Within r2SCAN meta-GGA, Al at the Hf position next to S at the O position (Al_Hf–S_O) in monoclinic hafnia (charge -1, on the O site with 4 Hf at 2.14 to 2.25 Å, atom: Hf with 6 O at 2.02 to 2.25 Å and 1 S at 2.48 Å, 2.5 Å from the defect) is found to have a ground-state partial charge on hafnium from Bader analysis of 2.58 e and a Hf Bader charge variation ΔQ with respect to the perfect lattice of -0.07 e.
the gas-phase dissociative electron attachment e⁻ + LaPhCl2 → LaPhCl⁻ (rearranged) + Cl was studied in ωB97M-V//ωB97X-D3(BJ) (remark: not checked against measurements), where its thermodynamic energy threshold E_thr at 0 K equals 4.45 eV.
atomically adsorbed hydrogen on CO-covered RuAl(100) (Al-terminated, initial CO coverage 11.2/nm²) (1.07 nm² cell) was studied in r²SCAN+rVV10//rev-vdW-DF2 (remark: the same calculation in rev-vdW-DF2 missed its lab check on clean surfaces; an adsorbed state may be short-lived), where its reaction energy of formation from gaseous H2 equals -0.31 eV and its change in adsorption energy relative to the clean surface (positive = weaker binding) equals -0.21 eV.
Within GGA-PBEsol, Sn migration along the coincidence-lattice interface of Rh(111) with Si-terminated 3C-SiC(111) (matched at 4:3 surface cells, rotated by 30°, SiC strained by 0.7% and 0.7%) (remark: the same calculation in r2SCAN missed its lab check; an idealized interface) is found to have a ΔE_sub of Sn relative to the most stable Sn state there of 0.00 eV and a relative energy of the substitutional Sn–vacancy pair on Rh sites, referenced to the most stable Sn state there of 1.35 eV.
La at the Hf position next to Ti at the Hf position (La_Hf–Ti_Hf) in zircon-type hafnium orthosilicate (in its lowest form at each charge) was studied in r2SCAN meta-GGA (remark: the supercell may bias an open shell's anisotropy; not checked against measurements), where its lowest principal value of the force dipole tensor at defect charge q = 0 (positive when it dilates the crystal) equals 14.2 eV, its intermediate eigenvalue of the elastic dipole tensor in charge state 0 (positive for lattice expansion) equals 18.3 eV and its P_1 in the 0 charge state (elastic dipole principal values ordered P_1 ≥ P_2 ≥ P_3, positive for dilatation of the crystal) equals 22.0 eV.
Within optB88-vdW//rev-vdW-DF2, SiH(CH3)3* on (CH3)3CN-precovered Mo(110), 2.9 (CH3)3CN nm⁻² (1.75 nm² cell) (remark: the same calculation in rev-vdW-DF2 missed its lab check on clean surfaces; an adsorbed state may be short-lived; it may split as it lands; the clean surface's cell may differ in width) is found to have a change in adsorption energy relative to the clean surface (positive = weaker binding) of -0.05 eV.
Within r²SCAN on HSE06 geometries, N on C's site next to a vacancy of Si in 3C-SiC (F-43m) (3C polytype, charge -1, spin 1, about C3v symmetry, nucleus: Si with 4 C at 1.83 to 1.91 Å, 1.83 Å from the atom with the most spin, mean of 6 alike) (remark: the isotropic part lacks core polarization) is found to have a ²⁹Si a_iso of 10.7 MHz and an anisotropic HF interaction constant b for ²⁹Si (defined by A∥ = a + 2b) of -0.43 MHz.
A Zn atom (neighbours O at 1.96, 1.98 and 2.03 Å; H at 1.65 Å; nearest metal In at 3.13 Å; 1.65 Å from the defect) at an O vacancy holding one H (charge -1; as H on metal; the missing O was bonded to 2 In and 1 Zn; nearest metals In at 1.5 Å, In at 1.8 Å, Zn at 2.1 Å, Ga at 3.3 Å and Zn at 3.5 Å) in low-density amorphous structure of InGaZnO4 at 5.24 grams per cubic centimetre was studied in LAK on r²SCAN geometries (remark: such values missed their lab check; a learned potential made the glass; it may ionize in a larger cell; metals trap two of the electrons, and in HSE06 such forms are almost never as stable as charge +1), where its C_Q (e²qQ/h) of ⁶⁷Zn equals 13.7 MHz and its electric field gradient asymmetry parameter equals 0.55.
Within r2SCAN meta-GGA, a Zn atom (bonded to 4 O at 1.93 to 2.20 Å) in amorphous In-Ga-Zn oxide (In:Ga:Zn = 3:2:1) (defect-free, quenched sample 5) (remark: such values missed their lab check; a learned potential made the glass) is found to have a C_Q (e²qQ/h) of ⁶⁷Zn of -26.3 MHz and an electric field gradient asymmetry parameter of 0.67.
the aqueous cleavage of the Si-Ge bond of SiH2(GeH3)-GeH3 (a cluster model of SiGe) by HF (6 further explicit waters, etchant at 1 mol/L, associative path) was studied in ωB97M-V/SMD//B3LYP-D4 (remark: this method missed its lab check), where its Gibbs free energy of the reactant complex relative to the separated reactants at 25 °C equals 28.3 kJ mol⁻¹, its Gibbs free energy of the first transition state (Si-F bond formation) relative to the separated reactants at 25 °C equals 69.3 kJ mol⁻¹, its relative Gibbs energy of intermediate 1 (adduct, 25 °C, separated reactants = 0) equals 65.0 kJ mol⁻¹, its ΔG of the second intermediate vs. separated reactants (bond broken, new group bound to the center, 25 °C) equals 86.5 kJ mol⁻¹ and its G(product complex) − G(separated reactants) at 25 °C equals -32.6 kJ mol⁻¹.
Within r²SCAN with HSE06 band edges, Sr on Ti's site in tetragonal BaTiO3 (P4mm) (in the growth that favours it most, with chemical potentials relative to the elements of -5.08 eV for Sr and -8.88 eV for Ti) (remark: the perfect host is probably unstable at 0 K; not checked against measurements) is found to have a defect formation energy at the valence band maximum (q = 0) of 3.43 eV, a defect formation energy at the valence band maximum (q = -2) of 4.73 eV and a formation energy with the Fermi level at midgap of 1.42 eV.
The etch step (*N)SiF3 + HF(g) → *NH + SiF4(g) (HF breaking the last Si-N back bond, with a neighbouring group of the surface as the proton's relay; once the site has reacted with 2 HF; the site also has a dative bond to *NH2) on β-Si3N4(10-10) with 4.5 × 10¹⁴ NH2/cm² and 4.5 × 10¹⁴ NH/cm² (1.32 nm² cell) was studied in transition-state theory on r²SCAN+rVV10 (remark: this method missed its lab check on barriers), where its log₁₀ of the barrier-crossing rate (s⁻¹ per free site) from the gas phase at 250 °C and 1 Torr equals -0.4, its log₁₀ of the barrier-crossing rate (s⁻¹ per free site) from the gas phase at 600 °C and 1 Torr equals 2.0, its log₁₀ of the surface reaction rate constant k (s⁻¹) from the adsorbed state at 25 °C equals -8.5, its log₁₀ of the surface reaction rate constant k (s⁻¹) from the adsorbed state at 250 °C equals 1.9 and its log₁₀ of the surface reaction rate constant k (s⁻¹) from the adsorbed state at 600 °C equals 7.4.